Simulation summary

We ran SCAN on a neutral carbon vacancy (V_{C}) in CSi7 in P-4m2, No. 115 (32-atom cell, C-rich) (remark: doubtful: it includes the strain energy of another functional's geometry) and found that its E_f is 0.99 eV.
When a neutral sulfur vacancy (V_{S}) (site 4 of 5) in Hf3ZrS5Se3 in Pm, No. 6 (24-atom cell, from the pure elements) is calculated with LDA (remark: doubtful: it includes the strain energy of another functional's geometry), the E_f is 4.58 eV.
We ran PBEsol on a neutral Ga-on-In antisite (site 2 of 3) in In3Ga4As7 in Cm (42-atom cell, from the pure elements) (remark: doubtful: it includes the strain energy of another functional's geometry) and found that its E_f is -0.20 eV.
We ran PBEsol on a neutral strontium vacancy (V_{Sr}) in ordered Ba0.75Sr0.25 in Fm-3m, No. 225 (32-atom cell, Ba-rich) and found that its E_f is 1.10 eV.
When a neutral nitrogen vacancy (V_{N}) (next to 1 In and 3 Sc) in ordered In0.5Sc0.5N in P3m1, No. 156 (under -1% of biaxial strain in the (0001) plane, 36-atom cell, from the pure elements) is calculated with PET-OMat-S (machine-learned potential), the E_f is 2.53 eV.
When a neutral nitrogen vacancy (V_{N}) (site 7 of 8) in SnGeSi4N8 in Pm, No. 6 (28-atom cell, from the pure elements) is calculated with MACE-MPA-0+D3(BJ) (machine-learned potential), the E_f is 1.18 eV.
When a neutral Se-on-Ti antisite in TiSnSe4 in P3m1 (24-atom cell, from the pure elements) is calculated with LDA (remark: doubtful: it includes the strain energy of another functional's geometry), the E_f is 3.57 eV.
When a neutral O interstitial in In2O3 in Pbca (40-atom cell, O-rich) is calculated with r2SCAN, the E_f is 1.81 eV.